{"compound": "clean Ru(0001) surface", "system": "reaction Ru(acac)3 → C15H20O6Ru* + H* (by C-H scission; Ru(acac)3 = tris(acetylacetonato)ruthenium) at a full inhibitor layer of bis(dimethylamino)dimethylsilane (bound by SiMe2(NMe2)2 → SiC6H17N2* + ½ H2; 1.9 per nm²), 1.57 nm² periodic slab, gas held at 10 Pa", "method": "transition-state theory on optB88-vdW//r2SCAN+rVV10", "remark": "not checked against measurements; assumes that the H is carried off; with estimated vibrations", "common logarithm of the net per-site reaction rate in s⁻¹ at 150 °C, competition from other reactions ignored": 1.0, "common logarithm of the net per-site reaction rate in s⁻¹ at 250 °C, competition from other reactions ignored": -0.2, "common logarithm of the net per-site reaction rate in s⁻¹ at 350 °C, competition from other reactions ignored": -1.2}
{"compound": "clean W(110) surface", "system": "reaction Y(MeCp)3 → C18H20Y* + H* (by C-H scission; Y(MeCp)3 = tris(methylcyclopentadienyl)yttrium) at a full inhibitor layer of aniline (bound by aniline → C6H6N* + ½ H2; 2.7 per nm²), less one molecule per cell,, 1.48 nm² periodic slab, gas held at 10 Pa", "method": "transition-state theory on rev-vdW-DF2//r2SCAN+rVV10", "remark": "not checked against measurements; an unconfirmed saddle; assumes that the H is carried off; with estimated vibrations", "common logarithm of the net per-site reaction rate in s⁻¹ at 150 °C, competition from other reactions ignored": 4.1, "common logarithm of the net per-site reaction rate in s⁻¹ at 250 °C, competition from other reactions ignored": 4.1, "common logarithm of the net per-site reaction rate in s⁻¹ at 350 °C, competition from other reactions ignored": 4.0}
{"compound": "bare CoSi2(111) with the surface stacking sequence Si/Co/Si", "system": "reaction [C6H5N]H* + HfCl4 → [C6H5N]HfCl3* + HCl at a full inhibitor layer of aniline (bound by aniline → C6H6N* + H*; 3.6 per nm²), 1.10 nm² periodic slab, gas held at 10 Pa", "method": "transition-state theory on rev-vdW-DF2//r2SCAN+rVV10", "remark": "not checked against measurements; from a constrained structure, not a true saddle; other bonds change too; the true top may be higher; with estimated vibrations", "common logarithm of the net per-site reaction rate in s⁻¹ at 150 °C, competition from other reactions ignored": -14.0, "common logarithm of the net per-site reaction rate in s⁻¹ at 250 °C, competition from other reactions ignored": -11.3, "common logarithm of the net per-site reaction rate in s⁻¹ at 350 °C, competition from other reactions ignored": -9.5}
{"compound": "clean Cu(111) surface", "system": "reaction Ru(EtCp)2 → C14H17Ru* + H* (by C-H scission; Ru(EtCp)2 = bis(ethylcyclopentadienyl)ruthenium) at a full inhibitor layer of p-toluidine (bound by toluidine → C7H8N* + ½ H2; 4.0 per nm²), 1.48 nm² periodic slab, gas held at 10 Pa", "method": "transition-state theory on r2SCAN+rVV10", "remark": "not checked against measurements; assumes that the H is carried off; with estimated vibrations", "common logarithm of the net per-site reaction rate in s⁻¹ at 150 °C, competition from other reactions ignored": -23.4, "common logarithm of the net per-site reaction rate in s⁻¹ at 250 °C, competition from other reactions ignored": -19.1, "common logarithm of the net per-site reaction rate in s⁻¹ at 350 °C, competition from other reactions ignored": -16.1}
{"compound": "dried non-crystalline SiO2 featuring exposed, strained Si sites and free OH groups at an areal density of 1.4 nm⁻²", "system": "reaction Ru(EtCp)2 → RuC14H17* + H* (Ru(EtCp)2 = bis(ethylcyclopentadienyl)ruthenium) at a full inhibitor layer of aniline (bound by aniline → C6H6N* + H*; 1.4 per nm²), less one molecule per cell,, 1.45 nm² periodic slab, gas held at 10 Pa", "method": "transition-state theory on r2SCAN+rVV10", "remark": "not checked against measurements; an unconfirmed saddle; crowded by its periodic images; one patch of a glass that a learned potential made; the slab has a lower form; with estimated vibrations", "common logarithm of the net per-site reaction rate in s⁻¹ at 150 °C, competition from other reactions ignored": 0.4, "common logarithm of the net per-site reaction rate in s⁻¹ at 250 °C, competition from other reactions ignored": -0.3, "common logarithm of the net per-site reaction rate in s⁻¹ at 350 °C, competition from other reactions ignored": -0.8}
{"compound": "clean a-HfO2 surface", "system": "reaction Ru(tmm)(CO)3 → RuC7H6O3* (in which its C bonds to the surface's O; Ru(tmm)(CO)3 = tricarbonyl(trimethylenemethane)ruthenium), 1.19 nm² periodic slab, gas held at 10 Pa", "method": "transition-state theory on ωB97M-V//r2SCAN+rVV10", "remark": "r2SCAN+rVV10 missed its lab check on sticking probabilities; one patch of a glass that a learned potential made; the adsorbed molecule has a nearly broken bond; the product can fall back, so it assumes a further step that takes 1 s", "common logarithm of the net per-site reaction rate in s⁻¹ at 150 °C, competition from other reactions ignored": 0.0, "common logarithm of the net per-site reaction rate in s⁻¹ at 250 °C, competition from other reactions ignored": -2.9, "common logarithm of the net per-site reaction rate in s⁻¹ at 350 °C, competition from other reactions ignored": -4.9, "common logarithm of the net per-site reaction rate in s⁻¹ at 450 °C, competition from other reactions ignored": -6.3}
{"compound": "OH- and NH-terminated β-Si3N4(0001) (6.0 OH/nm², 6.0 NH/nm²)", "system": "reaction O-H* + Ru(C6H6)(chd) → O-Ru(C6H6)(chd·H)* (Ru(C6H6)(chd) = (benzene)(1,3-cyclohexadiene)ruthenium), 1.50 nm² periodic slab, gas held at 10 Pa", "method": "transition-state theory on r2SCAN+rVV10", "remark": "this method missed its lab check on sticking probabilities; a lower path may exist; the product can fall back, so it assumes a further step that takes 1 s; the saddle may be that of another motion; the slab has a lower form", "common logarithm of the net per-site reaction rate in s⁻¹ at 150 °C, competition from other reactions ignored": -14.2, "common logarithm of the net per-site reaction rate in s⁻¹ at 250 °C, competition from other reactions ignored": -14.4, "common logarithm of the net per-site reaction rate in s⁻¹ at 350 °C, competition from other reactions ignored": -14.5, "common logarithm of the net per-site reaction rate in s⁻¹ at 450 °C, competition from other reactions ignored": -14.5}
{"compound": "dimerized Si(100)-(2×1) slab bearing one NH2 per dimer along one side of the row and one H per dimer along the other", "system": "reaction N-H* + MoCl5 → N-MoCl4* + HCl at a full inhibitor layer of butanethiol (bound by BuSH + NH2* → C4H9S* + NH3; 3.4 per nm²), less one molecule per cell,, 1.18 nm² periodic slab, gas held at 10 Pa", "method": "transition-state theory on HSE06-D3(BJ)//r2SCAN+rVV10", "remark": "not checked against measurements; from a constrained structure, not a true saddle; the products lie above the transition state; with estimated vibrations", "common logarithm of the net per-site reaction rate in s⁻¹ at 250 °C, competition from other reactions ignored": 3.8, "common logarithm of the net per-site reaction rate in s⁻¹ at 400 °C, competition from other reactions ignored": 2.7, "common logarithm of the net per-site reaction rate in s⁻¹ at 550 °C, competition from other reactions ignored": 1.8}
{"compound": "bare TaN(100) (cubic, distorted)", "system": "reaction MoO2Cl2 → MoO2Cl* + Cl* at a full inhibitor layer of acetic acid (bound by AcOH → C2H3O2* + ½ H2; 5.2 per nm²), 1.54 nm² periodic slab, gas held at 10 Pa", "method": "transition-state theory on r2SCAN+rVV10", "remark": "not checked against measurements; no saddle was found; the adsorbed precursor is ionized, so this holds only at about one per cell; the ideal slab's distortion is peculiar to this cell; the product can fall back, so it assumes a further step that takes 1 s; the products lie above the transition state; with estimated vibrations", "common logarithm of the net per-site reaction rate in s⁻¹ at 250 °C, competition from other reactions ignored": -23.8, "common logarithm of the net per-site reaction rate in s⁻¹ at 400 °C, competition from other reactions ignored": -21.8, "common logarithm of the net per-site reaction rate in s⁻¹ at 550 °C, competition from other reactions ignored": -20.6}
{"compound": "bare Rh(111)", "system": "reaction [C6H6N]* + MoO2Cl2 → Cl* + [C6H6N]MoO2Cl at a full inhibitor layer of aniline (bound by aniline → C6H6N* + ½ H2; 3.0 per nm²), 0.99 nm² cell, gas at 10 Pa", "method": "transition-state theory on r2SCAN+rVV10", "remark": "not checked against measurements; an unconfirmed saddle; r2SCAN+rVV10's magnetism here may be an artefact; the separated products may be too high; with estimated vibrations", "common logarithm of the net per-site reaction rate in s⁻¹ at 250 °C, competition from other reactions ignored": -0.7, "common logarithm of the net per-site reaction rate in s⁻¹ at 400 °C, competition from other reactions ignored": -0.6, "common logarithm of the net per-site reaction rate in s⁻¹ at 550 °C, competition from other reactions ignored": -0.4}
{"compound": "bare W-terminated (0001) surface of WC", "system": "reaction [C6H6N]* + Ru(tmm)(CO)3 → [C6H6N]Ru(tmm)(CO)2* + CO (Ru(tmm)(CO)3 = tricarbonyl(trimethylenemethane)ruthenium) at a full inhibitor layer of aniline (bound by aniline → C6H6N* + ½ H2; 3.4 per nm²), less one molecule per cell,, 0.88 nm² periodic slab, gas held at 10 Pa", "method": "transition-state theory on rev-vdW-DF2//r2SCAN+rVV10", "remark": "not checked against measurements; from a constrained structure, not a true saddle; the layer has a lower form; with estimated vibrations", "common logarithm of the net per-site reaction rate in s⁻¹ at 150 °C, competition from other reactions ignored": -16.3, "common logarithm of the net per-site reaction rate in s⁻¹ at 250 °C, competition from other reactions ignored": -10.7, "common logarithm of the net per-site reaction rate in s⁻¹ at 350 °C, competition from other reactions ignored": -8.6}
{"compound": "clean TiN(100)", "system": "reaction Mo(cht)(CO)3 → C10H7MoO3* + H* (by C-H scission, on the surface's metal atoms; Mo(cht)(CO)3 = tricarbonyl(cycloheptatriene)molybdenum) at a full inhibitor layer of pyridine (bound by pyridine → C5H4N* + ½ H2; 4.5 per nm²), 1.78 nm² periodic slab, gas held at 10 Pa", "method": "transition-state theory on rev-vdW-DF2//r2SCAN+rVV10", "remark": "not checked against measurements; a higher saddle may lie on the way; its electronic state is in doubt; other bonds change too; with estimated vibrations", "common logarithm of the net per-site reaction rate in s⁻¹ at 150 °C, competition from other reactions ignored": -35.7, "common logarithm of the net per-site reaction rate in s⁻¹ at 250 °C, competition from other reactions ignored": -29.5, "common logarithm of the net per-site reaction rate in s⁻¹ at 350 °C, competition from other reactions ignored": -25.3}
{"compound": "hydroxylated hexagonal La2O3(0001), with 10.0 OH per nm²", "system": "reaction O-H* + RuO4 → O-RuO3(OH)*, 1.20 nm² cell, gas at 10 Pa", "method": "transition-state theory on rev-vdW-DF2//r2SCAN+rVV10", "remark": "this method missed its lab check on sticking probabilities; an electron probably moves on adsorption; its electronic state is in doubt; the product can fall back, so it assumes a further step that takes 1 s; the slab has a lower form; the surface has many forms, and lower ones may exist; with estimated vibrations", "common logarithm of the net per-site reaction rate in s⁻¹ at 150 °C, competition from other reactions ignored": -8.5, "common logarithm of the net per-site reaction rate in s⁻¹ at 250 °C, competition from other reactions ignored": -9.5, "common logarithm of the net per-site reaction rate in s⁻¹ at 350 °C, competition from other reactions ignored": -10.1, "common logarithm of the net per-site reaction rate in s⁻¹ at 450 °C, competition from other reactions ignored": -10.5}
{"compound": "(110) face of molybdenum with a half monolayer of atomic oxygen adsorbed in threefold hollow positions (2×1 periodicity)", "system": "reaction [C6H5N]H* + Ru(EtCp)2 → [C6H5N]Ru(EtCp)* + EtCpH (Ru(EtCp)2 = bis(ethylcyclopentadienyl)ruthenium) at a full inhibitor layer of aniline (bound by aniline → C6H6N* + ½ H2; 3.9 per nm²), less one molecule per cell,, 1.82 nm² periodic slab, gas held at 10 Pa", "method": "transition-state theory on rev-vdW-DF2//r2SCAN+rVV10", "remark": "not checked against measurements; from a constrained structure, not a true saddle; the final products' energy is unknown; with estimated vibrations", "common logarithm of the net per-site reaction rate in s⁻¹ at 150 °C, competition from other reactions ignored": -48.9, "common logarithm of the net per-site reaction rate in s⁻¹ at 250 °C, competition from other reactions ignored": -39.7, "common logarithm of the net per-site reaction rate in s⁻¹ at 350 °C, competition from other reactions ignored": -33.5}
{"compound": "wurtzite CoO(0001) with 5.7 bridging OH per nm² (a model of cobalt's native oxide)", "system": "reaction Ru(tmm)(CO)3 → Ru(tmm)(CO)2* + CO (Ru(tmm)(CO)3 = tricarbonyl(trimethylenemethane)ruthenium) at a full inhibitor layer of (dimethylamino)trimethylsilane (bound by SiMe3(NMe2) + H* → SiC3H9* + C2H7N; 2.8 per nm²), less one molecule per cell,, 1.40 nm² cell, gas at 10 Pa", "method": "transition-state theory on rev-vdW-DF2//r2SCAN+rVV10", "remark": "not checked against measurements; this method nearly closes the oxide's gap; with estimated vibrations", "common logarithm of the net per-site reaction rate in s⁻¹ at 150 °C, competition from other reactions ignored": -15.2, "common logarithm of the net per-site reaction rate in s⁻¹ at 250 °C, competition from other reactions ignored": -12.4, "common logarithm of the net per-site reaction rate in s⁻¹ at 350 °C, competition from other reactions ignored": -10.5}